DFT results

ZrFe6Ge4(10-11) surface (R-3m), top layer Fe, then Ge by DFT-r2SCAN -> work function Φ 4.58 eV
Y6Co2Ga(101) surface (Immm), top layer half a plane of Ga, then YCo by DFT-r2SCAN -> work function Φ 3.46 eV
VW3(111) surface (Fm-3m), top layer half a plane of V, then W by DFT-r2SCAN -> work function Φ 4.00 eV
GdZnSn2(112) surface (P4/nmm), top layer Sn, then Gd2Zn2Sn2 by DFT-r2SCAN -> work function Φ 3.97 eV
antifluorite Rh2As(100) surface, top layer half a plane of As, then 2 Rh by DFT-r2SCAN -> work function Φ 4.80 eV
Sc8Te3(001) surface (C2/m), top layer 2 Sc, then Te by DFT-r2SCAN -> work function Φ 3.44 eV
delta-Ti3Hg (Pm-3m), (100) surface, ending in TiHg over 2 Ti by DFT-r2SCAN -> work function Φ 3.87 eV
La2MgIn8(113) surface (P4/mmm), top layer 2 In, then LaIn by DFT-r2SCAN -> work function Φ 3.80 eV
ScMn2Ga5(101) surface (I4/mmm), top layer half a plane of Ga, then Ga and Mn by DFT-r2SCAN -> work function Φ 4.42 eV
AgAsSeO6(10-10) surface (P312), top layer Se, then 2 O by DFT-r2SCAN -> work function Φ 6.46 eV
LaRhIn5(001) surface (P4/mmm), top layer LaIn, then 2 In by DFT-r2SCAN -> work function Φ 3.09 eV
B2 PdCu (Pm-3m), (100) surface, ending in Pd over Cu by DFT-r2SCAN -> work function Φ 4.66 eV
NiIrO4 (I41md), (100) surface, ending in O over NiIrO2 by DFT-r2SCAN -> work function Φ 6.48 eV
Li2IrSi3(10-11) surface (P63/mmc), top layer Li (out of LiSi), then 2 Si, Ir, 2 Si, Li, LiSi and Ir by DFT-r2SCAN -> work function Φ 3.89 eV
Ca3MgPd3 (Cmcm), (100) surface, ending in Ca3MgPd3 over Ca3MgPd3 by DFT-r2SCAN -> work function Φ 3.19 eV
Ce3Ga (Pm-3m), (111) surface, ending in Ce3Ga over Ce3Ga by DFT-r2SCAN -> work function Φ 3.15 eV
Cr3PtN (P-4m2), (001) surface, ending in CrPt over Cr by DFT-r2SCAN -> work function Φ 4.07 eV
CuCr2Se4(111) surface (Fd-3m), top layer Cu, then 3 Se by DFT-r2SCAN -> work function Φ 5.76 eV
SrHfPt(102) surface (P4/nmm), top layer Pt, then Sr and Hf by DFT-r2SCAN -> work function Φ 2.89 eV
Sc4RuPt3(001) surface (P4/mmm), top layer Pt, then Sc, Pt, Sc and Pt by DFT-r2SCAN -> work function Φ 4.92 eV
GdFe4Al8(110) surface (I4/mmm), top layer 2 Al, then 2 Al and 2 Fe by DFT-r2SCAN -> work function Φ 4.05 eV
Mg2Ir5GeB2(100) surface (P4/mbm), top layer Mg, then Ir by DFT-r2SCAN -> work function Φ 4.64 eV
delta′-dititanium nitride(110) surface (I41/amd), top layer Ti2N, then Ti2N by DFT-r2SCAN -> work function Φ 3.28 eV
BaAg2Ge2(001) surface (I4/mmm), top layer half a plane of Ba, then Ge by DFT-r2SCAN -> work function Φ 2.27 eV
YbRu3B2(0001) surface (P6/mmm), top layer 3 Ru, then YbB2 by DFT-r2SCAN -> work function Φ 4.33 eV
Sc4TeS2(001) surface (Cmcm), top layer ScTe, then Sc by DFT-r2SCAN -> work function Φ 2.83 eV
MnCo2Al4(0001) surface (R-3m), top layer Al, then Co by DFT-r2SCAN -> work function Φ 4.10 eV
ordered Hf0.2Zr0.8Zn(100) surface (P4/mmm), top layer 5 Zn, then HfZr4 by DFT-r2SCAN -> work function Φ 4.25 eV
TbZrSb(103) surface (I4/mmm), top layer half a plane of Zr, then Sb by r²SCAN+rVV10 -> work function Φ 3.82 eV
Li2PtIn(111) surface (F-43m), top layer Li, then Pt by DFT-r2SCAN -> work function Φ 2.72 eV
YV2Al20(110) surface (Fd-3m), top layer 4.5 Al (out of 5 Al), then 2 Al by DFT-r2SCAN -> work function Φ 4.12 eV
Ba4YMn3O12(0001) surface (R-3m), top layer 2 O (out of 3 O), then Ba and Mn by DFT-r2SCAN -> work function Φ 3.88 eV